Calculated properties

formula, space group, functional, result, expt.
monoclinic Na₅Fe₂C₂O₁₄P₂, Pm, r2SCAN+U, distance between the nearest carbon and oxygen atoms 1.24 angstrom; distance between the nearest phosphorus and oxygen atoms 1.52 angstrom; distance between the nearest iron and oxygen atoms 1.97 angstrom; distance between the nearest sodium and oxygen atoms 2.23 angstrom, -
rhombohedral CoO (cobalt(II) oxide), R-3m, r2SCAN+U, ΔEf -1.23 eV atom⁻¹, "CoO (cubic, Fm-3m): formation enthalpy = -237.9 kJ/mol (298.15 K)"
monoclinic HfSeS, C2/m, r2SCAN+rVV10, hole mass along the b-axis 0.16 m₀; effective hole mass along a direction tilted 4° from the normal to the a–b plane 0.47 m₀; hole effective mass mh* at 4° from [100] 2.8 m₀, -
Y6Pt5Cu, Immm, r2SCAN meta-GGA, number of electrons in occupied 4d states per Y atom 2.1; barycentre of the filled part of the Y 4d band referenced to the Fermi energy -2.89 eV; number of electrons in occupied 5d states per Pt atom 9.0; barycentre of the filled part of the Pt 5d band referenced to the Fermi energy -3.53 eV; number of electrons in occupied 3d states per Cu atom 9.7; barycentre of the filled part of the Cu 3d band referenced to the Fermi energy -3.05 eV, -
AcAgOSe, P4/nmm, r2SCAN meta-GGA, DOS effective mass md* of the conduction band 0.23 m₀; effective conduction band density of states (300 K) 2.8e+18 cm⁻³; energy distance from the lowest conduction band to the next 1.64 eV; effective mass of holes 0.72 m₀; mh* (DOS) 1.5 m₀; 300 K effective density of valence-band states NV 4.7e+19 cm⁻³, -
Sr2CaLaSe4, P2/m, r2SCAN+rVV10, bulk resistivity times mean free path along the axis where the product is largest 38.1 ×10⁻¹⁶ Ω m², -
TlBiMnF6, P-31c, r2SCAN+U, theoretical E_gap 3.78 eV, -
tetragonal Zn₅Ag₄Sc, P4/mmm, r2SCAN meta-GGA, Bader volume averaged over Sc sites 12.4 Å3; Bader volume averaged over Ag sites 18.0 Å3; Bader volume averaged over Zn sites 15.2 Å3, -